The reaction O-AlMe2* + MeNH2 → O-AlMe(NHMe)* + CH4 (co-reactant's ligand exchange; following O-H* + AlMe3 → O-AlMe2* + CH4; the grafted Al is bonded to one O and one OH of the surface) on α-cristobalite SiO₂(101) surface with 4.9 single silanol groups/nm² (1.63 nm² cell) was studied in r2SCAN+rVV10 (remark: not checked against measurements; includes a rearrangement of the surface), where its E(pre-reaction complex) − E(surface) − E(gas-phase reactant) equals -1.16 eV.
The reaction N2H4 → NHNH2* + H* (dissociative adsorption) on unpassivated monoclinic WO₃(001) surface (1.08 nm² cell) was studied in HSE06-D3(BJ)//r2SCAN+rVV10 (remark: not checked against measurements; its electronic state is in doubt), where its adsorption energy before reaction, E(adsorbed) − E(separated) equals -1.48 eV.
Within r2SCAN+rVV10, the reaction N-H* + B(OEt)3 → N-B(OEt)2* + EtOH (first ligand exchange) on (0001)-oriented beta-Si₃N₄ with surface concentrations of 6.0 NH₂/nm2 and 6.0 NH/nm2 (1.50 nm² cell) (remark: not checked against measurements) is found to have an E(pre-reaction complex) − E(surface) − E(gas-phase reactant) of -0.78 eV, a reaction energy with reactants and products at infinite separation of 0.07 eV, an energy of reaction ΔE_r at the most favourable site studied (reactants and products both separated) of -0.04 eV, a ΔE_rxn from separated reactants to products still adsorbed on the surface of -0.44 eV and an E_des of the gas-phase product of 0.51 eV.
Within HSE06-D3(BJ)//r2SCAN+rVV10, the reaction C2H4(g) → C2H4* (addition to dangling bonds; one C atom bonds to each site) at two top atoms that face each other across a trough (bare Ge and bare Ge) on otherwise hydrogen-terminated Si(110) surface (1.25 nm² cell) (remark: not checked against measurements) is found to have an adsorption energy before reaction, E(adsorbed) − E(separated) of -0.51 eV and a reaction energy ΔE, separated reactants → product of -2.38 eV.
Within HSE06-D3(BJ)//r2SCAN+rVV10, the ligand transfer F* + Al(CH3)3 → CH3* + AlF(CH3)2, which hands CH3 to a top Y atom (originally bonded to 3 O and 3 F) on surface-fluorinated bixbyite Y₂O₃(111) (F coverage: 3.1 atoms/nm²) (1.94 nm² cell) (remark: not checked against measurements; the reagent may bind far more strongly at the surface's O) is found to have an E_ads of the reactant prior to reaction (more negative = stronger binding) of -1.93 eV.
Within HSE06-D3(BJ)//r2SCAN+rVV10 with a CCSD(T) cluster correction, the etch step (*Si)2(*SiBr)SiBr + H2O(g) → (*Si)2(*SiBr)Si(OH) + HBr(g) (H2O replacing Br) on Si(100)-(2×1), with one Br on each dimer atom (1.18 nm² cell) (remark: not checked against measurements) is found to have an E_ads = E(surface + reactant) − E(surface) − E(reactant) of -0.23 eV, a ΔE_rxn with reactants and products at infinite separation of 0.20 eV, an E(adsorbed products) − E(separated reactants) of -0.08 eV and a desorption energy E_des of the volatile product of 0.29 eV.
The ligand transfer F* + HCOOH → HCOO* + HF, which hands HCOO to a top La atom (originally bonded to 9 F) on LaF₃(0001) slab (1.33 nm² cell) was studied in RPBE//r2SCAN+rVV10 (remark: not checked against measurements), where its E_ads of the reactant prior to reaction (more negative = stronger binding) equals -0.35 eV, its ΔE (separated reactants → separated products) equals 0.41 eV, its reaction energy to the adsorbed products, referenced to the separated reactants, excluding desorption equals -0.01 eV and its desorption energy of the volatile product equals 0.42 eV.
Within ωB97M-V//r2SCAN+rVV10, the ligand transfer F* + HI → I* + HF, which hands I to a top Hf atom (originally bonded to 6 F) on amorphous HfF₄ (a-HfF₄) (1.39 nm² cell) (remark: not checked against measurements; one site of one small amorphous model) is found to have an E_ads of the reactant prior to reaction (more negative = stronger binding) of -0.46 eV, a ΔE (separated reactants → separated products) of 0.30 eV, a reaction energy to the adsorbed products, referenced to the separated reactants, excluding desorption of -0.16 eV and a desorption energy of the volatile product of 0.46 eV.
The reaction SbCl3(g) → SbCl2* + Cl* (dissociative adsorption; SbCl2 goes to the Ge rest atom and Cl to the Ge adatom) at an adatom and the nearest rest atom (bare Ge and bare Ge) on clean adatom-covered Ge(111)-(2×2) surface (1.66 nm² cell) was studied in rev-vdW-DF2//r2SCAN+rVV10 (remark: not checked against measurements), where its adsorption energy before reaction, E(adsorbed) − E(separated) equals -0.74 eV and its reaction energy ΔE, separated reactants → product equals -1.38 eV.
The reaction As(CH3)3(g) → As(CH3)2* + CH3* (dissociative adsorption; As(CH3)2 goes to the P atom and CH3 to the In atom) at the two atoms of one dimer (bare In and bare P) on clean InP(001)-2×4 with mixed dimers (2.77 nm² cell) was studied in rev-vdW-DF2//r2SCAN+rVV10 (remark: not checked against measurements), where its E(pre-reaction complex) − E(surface) − E(gas-phase reactant) equals -0.76 eV and its product energy relative to the isolated reactants equals -0.75 eV.
Within RPBE//r2SCAN+rVV10, the etch step Br2(g) → Br (on 1 O) + Br (on 2 In) (Br2 breaking its Br-Br bond) on bare (111) surface of cubic bixbyite In₂O₃ (1.78 nm² cell) (remark: not checked against measurements) is found to have an E_ads = E(surface + reactant) − E(surface) − E(reactant) of -0.02 eV and a ΔE (separated reactants → product) of -0.52 eV.
Within HSE06-D3(BJ)//r2SCAN+rVV10, the ligand transfer Cl* + Zn(C2H5)2 → C2H5* + ZnCl(C2H5), which hands C2H5 to a top Mg atom (originally bonded to 5 Cl) on MgCl₂(101̄4) slab (1.56 nm² cell) (remark: not checked against measurements) is found to have an E_ads of the reactant prior to reaction (more negative = stronger binding) of -0.75 eV, a reaction energy to the adsorbed products, referenced to the separated reactants, excluding desorption of 0.42 eV and a ΔE_rxn (separated reactants → separated products, lowest-energy surface configuration found) of 1.01 eV.